Task: estimate the r2SCAN meta-GGA result for ZrRu<sub>2</sub>O<sub>6</sub> (zirconium ruthenium oxide) [#193].
Answer: magnetic moment per atom 0.00 μB per atom

Measurements on TiO2 (rutile, P42/mnm) find a bulk modulus of 216 GPa (298 K).
Q: What does r2SCAN meta-GGA give for brookite TiO<sub>2</sub>?
A: The bulk elastic modulus is 215 GPa.

Q: What does r2SCAN meta-GGA give for La<sub>2</sub>GaP (lanthanum gallium phosphide) [#63]?
A: The magnetic moment per atom is 0.00 μB per atom.

Task: estimate the r2SCAN meta-GGA result for the (1 1 0) face of Mn<sub>2</sub>FeN<sub>2</sub> (manganese iron nitride) [#139].
Answer: electron work function 3.56 eV

Q: What does r2SCAN meta-GGA give for Zr4Mo3Tc5 [P-6m2]?
A: The formation energy from the elements is -0.26 eV/atom.

Q: What does HSE06 hybrid DFT give for AlV2O4 [I41md]?
A: The magnetic moment per atom is 0.00 μB per atom.

Q: What does r2SCAN meta-GGA give for MgZn<sub>2</sub>Se<sub>3</sub> (magnesium zinc selenide) [#44]?
A: The magnetic moment per atom is 0.00 μB per atom.

Q: What does r²SCAN+rVV10 give for 2H beta-GaSe?
A: The magnetic moment per atom is 0.00 μB per atom.